Simulation summary

Compound	Space group	Theory	Result	observed
tetragonal Ca<sub>2</sub>MgPd<sub>4</sub>Ge<sub>3</sub>	P-4m2	r²SCAN	absorption cross section per unit volume of a small sphere in water from 400 to 700 nm 33 μm²/μm³; absorption cross section per unit volume of a small sphere in water from 700 to 1350 nm 5.5 μm²/μm³	-
orthorhombic Ca<sub>2</sub>CuUS<sub>5</sub>	Cmc2<sub>1</sub>	r²SCAN	E<sub>f</sub> -1.73 eV/atom	-
orthorhombic Sc<sub>4</sub>ZnGaO	Cmcm	r²SCAN	imaginary part of the interband dielectric function at 3 eV 11; imaginary part of the interband dielectric function at 5 eV 5.8	-
CaMgCu2Si2	P-3m1	r²SCAN	Cu–Si nearest-neighbor distance 2.39 Å; Mg–Cu nearest-neighbor distance 2.70 Å; Ca–Si nearest-neighbor distance 3.10 Å	-
monoclinic Y<sub>2</sub>Ag<sub>3</sub>ScS<sub>6</sub>	C2/m	r²SCAN	average Bader volume of Ag 21.6 Å3; average Bader volume of Y 14.2 Å3; average Bader volume of Sc 10.4 Å3; average Bader volume of S 26.9 Å3	-
triclinic C<sub>20</sub>H<sub>18</sub>Br<sub>4</sub>Cl<sub>2</sub>I<sub>2</sub>N<sub>2</sub>O<sub>2</sub>	P-1	r2SCAN+rVV10 shifted to the HSE06 gap	long-wavelength limit of the optical refractive index n<sub>∞</sub> 1.99; ε<sub>inf</sub> 3.97; birefringence in the long-wavelength limit 0.396; birefringence Δn at 589 nm 1.910; direct optical absorption onset E<sub>onset</sub> at 1 μm⁻¹ 1.75 eV; computed blueshift of the absorption onset from the bandgap 0.02 eV	-
trigonal MgRuIrO<sub>6</sub>	P-31c	r²SCAN	J<sub>s</sub> 0.13 T; electron spin polarisation at ε<sub>F</sub> 86 %	-
orthorhombic SrPd	Cmcm	r²SCAN	E<sub>f</sub> -0.61 eV/atom	-
triclinic C<sub>17</sub>H<sub>19</sub>ClN<sub>2</sub>O	P-1	r2SCAN+rVV10	average C Bader charge 0.09 e; average H Bader charge 0.06 e; average O Bader charge -1.21 e; average N Bader charge -0.59 e; average Cl Bader charge -0.25 e	-
MgTiRuIr	F-43m	r²SCAN	density of states at the Fermi level with spin-orbit coupling 0.68 per eV per atom; E<sub>coh</sub> (SOC) 5.33 eV/atom	-
orthorhombic V<sub>12</sub>MnSi<sub>3</sub>	Pmmm	r²SCAN	volume per atom 12.8 Å³ per atom	-
tetragonal FeRh<sub>2</sub>Pt	P4/mmm	HSE06	computed band gap 0.00 eV	-
fluorite-type HgF<sub>2</sub>	-	r2SCAN shifted to the HSE06 gap + spin-orbit coupling	absorption coefficient at 589 nm from direct transitions 0.00 per μm; ideal solar cell efficiency η (thickness L = 0.5 μm, direct absorption) 3.3 %	-
KFe2(PO4)2	P21/c	r2SCAN+U	average Bader volume of K 20.1 Å3; average Bader volume of Fe 9.2 Å3; average Bader volume of P 2.8 Å3; average Bader volume of O 15.0 Å3	-
tetragonal RhPt<sub>2</sub>Zn	P4/mmm	r²SCAN	V<sub>zz</sub>(Rh) -1.59 ×10²¹ V/m²; asymmetry parameter of the electric field gradient at Rh 0.00; V<sub>zz</sub>(Zn) 0.39 ×10²¹ V/m²; asymmetry parameter of the electric field gradient at Zn 0.00; unsigned quadrupole coupling constant (QCC) of Zn 1.15 MHz; position of the highest-frequency peak in the zinc NQR spectrum 0.345 MHz	-
BaCaZnBi2	Cmc21	r2SCAN+rVV10	electron effective mass along [100] 0.12 m_e; m<sub>e</sub>* along c 0.55 m_e; m<sub>e</sub>* along b 0.93 m_e	-
monoclinic RuOsSb<sub>4</sub>	P2/m	HSE06	computed band gap 0.58 eV	-
cubic CrMnRuGe	F-43m	r²SCAN	E<sub>f</sub> -0.26 eV/atom	-
orthorhombic Ca<sub>3</sub>PdPt<sub>2</sub>	Cmmm	r²SCAN	imaginary part of the interband dielectric function at 3 eV 4.9; imaginary part of the interband dielectric function at 5 eV 3.8	-
Sc3AgAl	Cmcm	r²SCAN	Sc-3d N(E<sub>F</sub>) per eV per Sc atom 0.83; Ag-4d N(E<sub>F</sub>) per eV per Ag atom 0.12; Al-3p N(E<sub>F</sub>) per eV per Al atom 0.41	-
Au8Ga	I4/mmm	r²SCAN	imaginary part of the interband dielectric function at 0.5 eV 139; imaginary part of the interband dielectric function at 0.75 eV 46; imaginary part of the interband dielectric function at 1 eV 19; imaginary part of the interband dielectric function at 1.25 eV 11; imaginary part of the interband dielectric function at 1.5 eV 8.1; imaginary part of the interband dielectric function at 2 eV 4.9	-
tetragonal CsCmTe<sub>4</sub>	P4/nbm	r2SCAN+rVV10	splitting between the top valence band and the next same-spin band 0.56 eV	-
orthorhombic MnCr<sub>3</sub>O<sub>8</sub>	Cmc2<sub>1</sub>	r2SCAN+U shifted to the HSE06 gap	refractive index at 589 nm for light polarized along a 3.15; RI at 589 nm (along b) 3.94; refractive index at 589 nm for light polarized along c 2.91	-
botallackite (Cu<sub>2</sub>(OH)<sub>3</sub>Cl)	-	r2SCAN+U+rVV10	E<sub>f</sub> -0.97 eV/atom	Cu4Cl2(OH)6 (atacamite, Pnma): formation enthalpy = -396.2 kcal/mol